First-principles data

| formula | symmetry | case | theory | remark | result |
|---|---|---|---|---|---|
| hexagonal Y-Ni-Cu compound Y$_{2}$Ni$_{3}$Cu (10$\bar{1}$0) surface | P6$_{3}$/mmc, no. 194 | 13.2 Å film | r2SCAN+rVV10 | - | vacuum work function 3.16 eV |
| tetragonal zirconium tungsten oxide ZrW$_{4}$O$_{12}$ | I4/mmm, no. 139 | W-site Mo (MoW), 1 in 8 | PBEsol+DMFT | - | maximum long-time d-shell magnetic moment in the paramagnetic phase 0.588 μ_B; largest instantaneous d-electron local moment 1.774 μ_B |
| fergusonite LuTaO$_{4}$ | C2/c, no. 15 | Ta-site Ca (CaTa), 1 in 4 | DFT-r2SCAN | - | length of lattice vector a 7.189 Å; lattice parameter b 10.86 Å; c-axis length 5.217 Å; average nearest-neighbor distance at the 4-coordinate dopant site 2.272 Å; per-atom volume change ΔV/V$_{0}$ 3.180 % |
| tetragonal La-Cu-Ga compound La$_{2}$Cu$_{2}$Ga (101) surface | P4/mbm, no. 127 | 5.2 Å film | DFT-HSE06 | - | calculated E$_{gap}$ 0.00 eV |
| Rh4Cu | I4/m | - | MACE-MPA-0 (machine-learned potential) | - | compression modulus 236 GPa |
| rhombohedral Nb-Mo compound NbMo$_{3}$ (0001) surface | R$\bar{3}$m, no. 166 | 3.7 Å film | DFT-PBEsol | - | vacuum work function 3.90 eV |
| monoclinic potassium gold iodide KAuI$_{4}$ (001) surface | P2$_{1}$/c, no. 14 | 20.3 Å film | DFT-HSE06 | - | ionization potential (IP) 6.09 eV |
| monoclinic La-Zn-Sn compound La$_{2}$Zn$_{5}$Sn | P2$_{1}$/m, no. 11 | La-site Ca (CaLa) (15-fold site), 1 in 8 | DFT-PBEsol | - | DOS within ~0.4 eV of E$_{F}$ 0.483 states/eV per atom |
| tetragonal Zr-Cu compound Zr$_{8}$Cu (100) surface | I4/mmm, no. 139 | 18.9 Å film | DFT (LDA) | - | calculated E$_{gap}$ 0.00 eV |
| tetragonal BaCaCuBiO$_{5}$ | P4mm, no. 99 | neutral missing Ca atom (VCa), 36-atom cell, from the pure elements | optB88-vdW | doubtful: it includes the strain energy of another functional's geometry | E$_{f}$ 8.33 eV |
| Cs4Au2AsSb | Amm2 | neutral As-on-Sb antisite, 32-atom cell | DFT (LDA) | - | calculated largest E$_{g}$ near the Fermi energy 0.817 eV; calculated HOMO-LUMO energy gap ΔE$_{HL}$ 0.817 eV |
| monoclinic Sb$_{2}$Te$_{3}$Se$_{2}$ | Cm, no. 8 | - | HSE06+D3(BJ) | - | mean atomic volume 30.5 Å³ per atom |
| monoclinic tantalum tungsten molybdenum selenide TaWMo$_{2}$Se$_{8}$ | Cm, no. 8 | Mo-site Nb (NbMo) (site 1 of 2), 1 in 4 | GFN1-xTB (tight binding) | doubtful: the cells may differ in a second way, such as a distortion that only some of them made, so their differences needn't come from the stated change | DOS within ~0.4 eV of E$_{F}$ 0.506 states/eV per atom |
| triclinic Eu$_{2}$CoS$_{2}$Te$_{2}$O$_{14}$ | P$\bar{1}$, no. 2 | O-site Se (SeO) (site 7 of 7), 1 in 28 | DFT-PBEsol | - | calculated largest E$_{g}$ near the Fermi energy 0.454 eV; calculated HOMO-LUMO energy gap ΔE$_{HL}$ 0.000 eV |
| tetragonal magnesium silver tin selenide MgAg$_{2}$SnSe$_{4}$ | I$\bar{4}$2m, no. 121 | Se-site As (AsSe), 25% As | DFT-HSE06 | - | calculated largest E$_{g}$ near the Fermi energy 0.310 eV; calculated HOMO-LUMO energy gap ΔE$_{HL}$ 0.000 eV |
| tetragonal strontium magnesium gold silicide Sr$_{2}$MgAu$_{4}$Si$_{3}$ | P$\bar{4}$m2, no. 115 | Si-site Ge (GeSi) (4-fold site), 1 in 12 | BEEF-vdW | doubtful: it includes the strain energy of another functional's geometry | substitution energy -0.25 eV |